Computed values

[RPBE on rescaled PBEsol geometries] hexagonal Ru [#194], Co impurity on the (0001) surface, cobalt replacing a surface-layer ruthenium atom at the foot of a close-packed B step with a triangular microfacet, one solute per 8.1 Å of step, on unreconstructed vicinal (01-19) with terraces of mean width 10.5 Å separated by alternating A and B steps: μ(Co) = 1.2 Bohr magnetons